DFT results

In2SeS in P-6m2 by GW (G₀W₀@PBEsol) → calculated Eg 0.98 eV
Mn2CuCoGe2 in P-6m2, +1.6% uniaxial strain along [1-100] by PBE → density of electronic states g(E) within roughly 0.2 eV on either side of the Fermi level 0.721 states/eV per atom, spin polarization near the Fermi level -15.41 %, maximum spin magnetic moment on a single atom 2.892 μB, strain energy Es 1.453 meV/atom, uniaxial stress σ (positive in tension) 2.345 GPa
Ta2O5 in Pmm2, at 5 GPa by HSE06@PBE → calculated Eg 3.97 eV [experiment: Ta2O5 (phase not stated) at ambient pressure: band gap 3.9 eV]
Ti3ZrGe4Si4 in C2, #5 by PBEsol → calculated Eg 0.00 eV
CdSb (cadmium antimonide) in Pbca, #61, +0.5% isotropic strain within the (001) plane by vdW-DF-C09 → strain energy Es 0.327 meV/atom, average in-plane normal stress (+ tensile, − compressive) 0.353 GPa
Sr6CN2Te in P4/mmm, #123 by SevenNet-0 (machine-learned potential) (remark: without LO-TO splitting) → ω_max(Γ) 404 cm^-1
CuAl5Ag in P-6m2, #187 by PBE → crystallographic density Dx 4.542 g/cm³, ⟨dNN⟩ 2.738 angstrom, a 2.886 angstrom, unit-cell parameter c 31.05 angstrom, average of the 12 shortest interatomic distances from the Ag site 2.866 angstrom
InV2C in P6_3/mmc, #194, +1.5% uniaxial deformation along [1-100] by PBEsol → density of electronic states g(E) within roughly 0.2 eV on either side of the Fermi level 0.645 states/eV per atom, strain energy Es 2.530 meV/atom, uniaxial stress σ (positive in tension) 4.101 GPa